r2SCAN+rVV10 predicts that Be2VN3 (P-3m1) has a magnetic moment of 0.00 μB/atom.
PBE gives Ga3 V1 (I4/mmm) a magnetic moment of 0.00 μB/atom.
HSE06 predicts that Ba1 O1 S1 Zn1 (Cmcm) has a magnetic moment of 0.00 μB/atom.
r2SCAN+U predicts that Fe2 Mo2 O13 Y3 (P1) has a magnetic moment of 0.05 μB/atom.
r2SCAN gives La1 Na1 O6 Si2 (C2/c) a magnetic moment of 0.00 μB/atom.
r2SCAN+U predicts that Fe2 O6 Sb1 V1 (P1) has a magnetic moment of 0.60 μB/atom.
r2SCAN gives BaAu2 (P6/mmm) a magnetic moment of 0.00 μB/atom.
r2SCAN predicts that Sr4Mn4O11 (Amm2) has a magnetic moment of 0.00 μB/atom.
r2SCAN gives Cs2 F6 Ga1 Rb1 (Fm-3m) a magnetic moment of 0.00 μB/atom.
PBE predicts that Mg1 Sn3 (Pm-3m) has a magnetic moment of 0.00 μB/atom.
r2SCAN+rVV10 gives I2 In1 K1 (R-3m) a magnetic moment of 0.00 μB/atom.
Measurements on Ba1 Cu1 La2 O5 (P4/mbm) find a saturation moment per atom of 0.95 μB (La 422-phase, tetragonal P4/mbm, per Cu atom). PBE gives Ba1 Cu1 La2 O5 (P4/mbm) a magnetic moment of 0.11 μB/atom.
r2SCAN gives As2 Sr1 Zn2 (I4/mmm) a magnetic moment of 0.00 μB/atom.
r2SCAN predicts that Ni3 P2 Y1 (P6/mmm) has a magnetic moment of 0.00 μB/atom.
PBE predicts that Ga4 Y3 (Cmcm) has a magnetic moment of 0.00 μB/atom.
r2SCAN+U predicts that Ba1 Co1 La1 Ni1 O6 (R-3) has a magnetic moment of 0.10 μB/atom.
r2SCAN gives Gd1 Na1 Sr2 Te4 (Cmmm) a magnetic moment of 0.00 μB/atom.
r2SCAN predicts that Ge1 Pa1 Pt1 (F-43m) has a magnetic moment of 0.30 μB/atom.
Measurements on LaFeO3 (Pnma) find a saturation moment per atom of 0.0088 μB (orthorhombic perovskite, single crystal, in a saturating field, weak ferromagnetic moment of canted antiferromagnet, bulk). HSE06 predicts that orthorhombic LaFeO3 (Pnma) has a magnetic moment of 0.00 μB/atom.
r2SCAN predicts that Cr1 Lu2 O6 (Ccce) has a magnetic moment of 0.00 μB/atom.
r2SCAN+rVV10 gives Sb4 Te8 Th7 (Pm) a magnetic moment of 0.00 μB/atom.
r2SCAN+rVV10 predicts that CrSn2NbO6 (R3) has a magnetic moment of 0.00 μB/atom.
r2SCAN predicts that Ag1 As3 Li4 Mn2 (Imm2) has a magnetic moment of 0.00 μB/atom.
r2SCAN gives Sr1 Tl3 (Pm-3m) a magnetic moment of 0.00 μB/atom.
r2SCAN gives Co3 Mn1 Y2 (P6/mmm) a magnetic moment of 0.00 μB/atom.
PBE gives Ge1 Sb1 Ti1 (P4/nmm) a magnetic moment of 0.00 μB/atom.
r2SCAN+U+rVV10 predicts that Cs2 F5 Mn1 (Cmc2<sub>1</sub>) (remark: the magnetic order is undecided) has a magnetic moment of 0.50 μB/atom.
r2SCAN+rVV10 gives Cl1 Co1 H1 O1 (P6<sub>3</sub>mc) a magnetic moment of 0.00 μB/atom.
r2SCAN+rVV10 predicts that Cs2 Na1 Sb1 Se4 (Fddd) has a magnetic moment of 0.00 μB/atom.
r2SCAN gives Nb1 O6 Ra2 Y1 (Fm-3m) a magnetic moment of 0.00 μB/atom.
r2SCAN predicts that Hf4Nb5B2C8 (R-3m) has a magnetic moment of 0.00 μB/atom.
r2SCAN+D4 gives C2 Cl5 N1 (Cc) a magnetic moment of 0.00 μB/atom.